First-principles data

ordered Sn₀.₅Ge₀.₂₅Si₀.₂₅O₂ (#65), bismuth replacing tin (Bi_Sn), 1 in 4
functional: PBE
unit cell dimension a: 6.495 angstrom
cell parameter along the b axis: 6.642 angstrom
unit-cell edge length c: 6.156 angstrom
average distance from the dopant site to its 6 nearest neighbors: 2.186 angstrom
change in average atomic volume: 3.684 %

Tl₃AsSe₃ (thallium arsenic selenide) (#160), phosphorus replacing selenium (P_Se), 1 in 12
functional: r2SCAN
unit cell dimension a: 10.27 angstrom
unit-cell edge length c: 7.001 angstrom
mean distance between the dopant and the closest atom: 2.260 angstrom
change in average atomic volume: -0.904 %